Calculated properties

Compound & Space group & Functional & Result \\
\hline
RhTa$_3$Zr$_2$ & P6$_3$/mmc & r2SCAN & permittivity at 633 nm (ε1) -4.8; permittivity at 633 nm (ε2) 31 \\
LiSr3AuO6 & R-3c & r²SCAN shifted to the HSE06 gap & onset of direct absorption at 1 per μm 4.00 eV; computed onset above band gap 0.22 eV; onset of direct absorption at 10 per μm 4.21 eV; direct absorption at 589 nm 0.00 per μm; efficiency of an ideal solar cell 0.5 μm thick by direct absorption 0.0 % \\
VMoIr6 & P-6m2 & r2SCAN & elastic constant (C11) 651 GPa; elastic constant (C12) 203 GPa; elastic constant (C13) 206 GPa; elastic constant (C33) 692 GPa; elastic constant (C44) 179 GPa \\
C$_{26}$H$_{26}$S$_2$ & P$\bar{1}$ & HSE06 & computed least direct gap 3.12 eV; computed band gap with spin-orbit coupling 3.12 eV \\
Rh$_3$Mg$_2$Ge & Cmmm & r2SCAN & nearest neighbours (Rh–Ge) 2.52 Å; nearest neighbours (Mg–Rh) 2.61 Å \\
Sr5Ag2 & C2/c & r2SCAN & elastic constant (C11) 24.7 GPa; elastic constant (C12) 11.1 GPa; elastic constant (C13) 13.8 GPa; elastic constant (C22) 28.1 GPa; elastic constant (C23) 15.1 GPa; elastic constant (C33) 33.1 GPa \\
La4RuCu3 & P4/mmm & r2SCAN & plasma frequency 4.15 eV; rms Fermi velocity 4.65 ×10⁵ m/s; resistivity times mean free path 14.2 ×10⁻¹⁶ Ω m²; lowest plasma frequency 3.30 eV; highest plasma frequency 4.52 eV; resistivity times mean free path along best axis 12.2 ×10⁻¹⁶ Ω m² \\
Cu$_4$ZrY & Pmmm & r2SCAN & colour CIELAB (L*) 83; colour CIELAB (a*) 4; colour CIELAB (b*) 18; colour CIELAB (C*) 18 \\
Sn$_2$LaSb & P4/mmm & r²SCAN+rVV10 & permittivity at 633 nm (ε1) -13; permittivity at 633 nm (ε2) 19 \\
TaNi4Zn3 & P4/mmm & r2SCAN & interband ε2 (3 eV) 9.4; interband ε2 (5 eV) 9.5 \\
Ta$_4$CsS$_8$ & R$\bar{3}$m & r²SCAN+rVV10 & nearest neighbours (Ta–S) 2.46 Å; nearest neighbours (Cs–S) 3.47 Å \\
Pu$_3$Na$_4$AsS$_8$ & R$\bar{3}$m & r2SCAN & net moment 0.94 μB/atom \\
C$_5$H$_6$O$_2$S$_3$Se & P2$_1$/c & r²SCAN + spin-orbit coupling & valence spin splitting 0.00 meV; valence spin splitting coefficient α 0.00 eV Å; conduction spin splitting 0.00 meV; conduction spin splitting coefficient α 0.00 eV Å \\
CuRb$_4$Ge$_2$O$_7$ & P$\bar{1}$ & r²SCAN shifted to the HSE06 gap & onset of direct absorption at 1 per μm 3.94 eV; computed onset above band gap 0.02 eV; onset of direct absorption at 10 per μm 5.40 eV; direct absorption at 589 nm 0.00 per μm; efficiency of an ideal solar cell 0.5 μm thick by direct absorption 0.0 % \\
Sc$_4$CSe & C2/c & r2SCAN & plasma frequency 1.84 eV; rms Fermi velocity 1.88 ×10⁵ m/s; resistivity times mean free path 29.6 ×10⁻¹⁶ Ω m²; lowest plasma frequency 1.27 eV; highest plasma frequency 2.19 eV; resistivity times mean free path along best axis 21.8 ×10⁻¹⁶ Ω m² \\
Cs2LiCoO4 & Fddd & r²SCAN+U & mean electron mass 19.00 m_e \\